DFT results

DFT-PBEsol run on intermetallic Au5Cu, slab cut parallel to the (100) plane, about 10 Å thick, with zinc in place of the outermost gold finished: work function = 4.20 eV
DFT (LDA) run on MgSc3In2 (space group P4/mmm), (110) surface, 7.5 Å film finished: work function = 4.13 eV
HISS run on intermetallic Sr2Cu (space group Pnma), (010) surface plane, d_slab = 6.4 Å finished: work function = 2.79 eV
DFT-PBEsol run on NiGe4 (nickel germanide) (space group P4/nbm), (001) surface plane, d_slab = 10.4 Å finished: work function = 4.53 eV
r²SCAN+D3(BJ) run on Nb3Ge2 (space group P4/mbm), (100) surface, 13.6 Å film finished: work function = 4.24 eV
DFT (r2SCAN) run on Co5Se8 (cobalt selenide) (space group F-43m), (001) surface plane, d_slab = 4.8 Å finished: work function = 5.11 eV
hybrid DFT (HSE06) run on intermetallic TiTa (space group P4/nmm), (100) surface plane, d_slab = 4.9 Å finished: work function = 3.51 eV
DFT-PBEsol run on Gd2CoAl4Ge2 (space group I4/mmm), (100) surface, 6.2 Å film finished: work function = 3.98 eV
HSEsol run on intermetallic Mn2Fe3Pd3Ni2 (space group P4mm), (110) surface plane, d_slab = 7.6 Å (remark: not the ground state) finished: work function = 4.33 eV
hybrid DFT (HSE06) run on intermetallic Co2Pd3Ni (space group P3m1), (11-20) surface plane, d_slab = 3.9 Å finished: work function = 4.37 eV
DFT (LDA) run on intermetallic Sr2Ag2In (space group C2/c), (010) surface plane, d_slab = 12.2 Å finished: work function = 2.41 eV
BEEF-vdW run on intermetallic Zr8Au (space group I4/mmm), (100) surface plane, d_slab = 14.3 Å finished: work function = 3.58 eV
DFT-PBEsol run on CsMo3Te3, (10-10) film, about 9 Å thick (remark: doubtful) finished: work function = 2.86 eV
r²SCAN+rVV10 run on MoNiAs (molybdenum nickel arsenide) (space group P-62m), (10-10) surface plane, d_slab = 10.3 Å finished: work function = 4.29 eV
DFT (r2SCAN) run on intermetallic Nb4W3, slab cut parallel to the (0001) plane, slab thickness ca. 13 Å, Miller indices {111} in the underlying cubic lattice, V substitution at the outermost W positions (remark: doubtful) finished: work function = 3.96 eV
r²SCAN+D3(BJ) run on NbWS2Te2 (space group Cm), freestanding sheet, 2L (remark: doubtful) finished: work function = 5.09 eV
rVV10 run on intermetallic PdIn2, slab cut parallel to the (111) plane, about 7 Å thick, with cadmium in place of the outermost indium (remark: doubtful) finished: work function = 4.06 eV
DFT (r2SCAN) run on SrZrPt2 (space group P4/mmm), (110) surface, 4.8 Å film finished: work function = 2.90 eV
HISS+SOC run on YSc5S6 (yttrium scandium sulfide) (space group C2/m), (010) surface plane, d_slab = 11.0 Å finished: work function = 2.86 eV
DFT-PBEsol run on intermetallic Mg2Ru2Sn, slab cut parallel to the (100) plane, film thickness ~10 Å, plane indexed on the ordered lattice finished: work function = 3.92 eV
OFR2 run on platinum (Pt) (space group I4/mmm), (110) surface plane, d_slab = 11.9 Å finished: work function = 5.55 eV; vs experiment: Pt (Fm-3m): work function = 5.5 eV (single crystal, (110) face)
optB88-vdW run on CrB-type YGe, (110) surface plane, d_slab = 3.9 Å finished: work function = 2.95 eV
BEEF-vdW run on CaGa4 (space group I4/mmm), (100) surface, 8.6 Å film finished: work function = 4.11 eV
DFT (r2SCAN) run on intermetallic Co2Ni8Zn (space group C2/m), (100) surface plane, d_slab = 6.1 Å finished: work function = 4.41 eV